Computed values

According to r2SCAN+rVV10 shifted to the HSE06 gap, CsZnScTe2Se in Cmcm has a long-wavelength refractive index of 2.60, an electronic dielectric constant of 6.79, a real refractive index (589 nm) of 2.99, a birefringence Δn at long wavelengths of 0.229, a 589 nm birefringence of 0.539 and a photon energy at which the direct absorption coefficient reaches 1 μm⁻¹ of 1.86 eV.

According to r2SCAN shifted to the HSE06 gap, Li2BiS3 in P-1 has a long-wavelength refractive index of 2.60, an electronic dielectric constant of 6.75, a real refractive index (589 nm) of 2.96, a birefringence Δn at long wavelengths of 0.350, a 589 nm birefringence of 0.450 and a photon energy at which the direct absorption coefficient reaches 1 μm⁻¹ of 2.19 eV.

At the r2SCAN shifted to the HSE06 gap level, ScCmO3 in Pnma shows a long-wavelength refractive index of 2.07, an electronic dielectric constant of 4.30, a real refractive index (589 nm) of 2.11, a birefringence Δn at long wavelengths of 0.042, a 589 nm birefringence of 0.045 and a V-number of 44.

At the r2SCAN shifted to the HSE06 gap level, NaPuF4 in P4/mmm shows a long-wavelength refractive index of 1.52, an electronic dielectric constant of 2.32, a real refractive index (589 nm) of 1.53, a birefringence Δn at long wavelengths of 0.024, a 589 nm birefringence of 0.028 and a V-number of 63. In experiments on NaPuF4 (phase not stated), the refractive index is 1.523 (least principal value).

At the r2SCAN shifted to the HSE06 gap level, PbGeF6 in R-3 shows a long-wavelength refractive index of 1.57, an electronic dielectric constant of 2.46, a real refractive index (589 nm) of 1.59, a birefringence Δn at long wavelengths of 0.000, a 589 nm birefringence of 0.000 and a V-number of 52.

According to r2SCAN+U shifted to the HSE06 gap, LiFe2F6 in P42/mnm has a long-wavelength refractive index of 2.29, an electronic dielectric constant of 5.26, a real refractive index (589 nm) of 1.33, a birefringence Δn at long wavelengths of 1.769, a 589 nm birefringence of 0.947 and a photon energy at which the direct absorption coefficient reaches 1 μm⁻¹ of 0.90 eV.

At the r2SCAN shifted to the HSE06 gap level, Sr4Cu2O7 in P21/c shows a long-wavelength refractive index of 2.47, an electronic dielectric constant of 6.08, a real refractive index (589 nm) of 3.19, a birefringence Δn at long wavelengths of 0.203, a 589 nm birefringence of 0.788 and a photon energy at which the direct absorption coefficient reaches 1 μm⁻¹ of 2.32 eV.

According to r2SCAN shifted to the HSE06 gap, BaPt(AsO4)2 in C2/m has a long-wavelength refractive index of 1.92, an electronic dielectric constant of 3.69, a real refractive index (589 nm) of 1.96, a birefringence Δn at long wavelengths of 0.067, a 589 nm birefringence of 0.072 and a V-number of 30.

At the r2SCAN+rVV10 shifted to the HSE06 gap level, C28H34N8O8S2 in P-1 shows a long-wavelength refractive index of 1.75, an electronic dielectric constant of 3.05, a real refractive index (589 nm) of 1.80, a birefringence Δn at long wavelengths of 0.339, a 589 nm birefringence of 0.428 and a V-number of 15.

According to r2SCAN shifted to the HSE06 gap, KNaOsO4 in I-4 has a long-wavelength refractive index of 1.80, an electronic dielectric constant of 3.25, a real refractive index (589 nm) of 1.88, a birefringence Δn at long wavelengths of 0.270, a 589 nm birefringence of 0.315 and a V-number of 9.2.

At the r2SCAN shifted to the HSE06 gap level, NaPa(AsO4)2 in I-4m2 shows a long-wavelength refractive index of 1.89, an electronic dielectric constant of 3.59, a real refractive index (589 nm) of 1.94, a birefringence Δn at long wavelengths of 0.133, a 589 nm birefringence of 0.146 and a V-number of 28.

According to r2SCAN+U+rVV10 shifted to the HSE06 gap, VO(HPO4)·4H2O in P-1 has a long-wavelength refractive index of 1.62, an electronic dielectric constant of 2.62, a real refractive index (589 nm) of 1.63, a birefringence Δn at long wavelengths of 0.146, a 589 nm birefringence of 0.156 and a V-number of 56.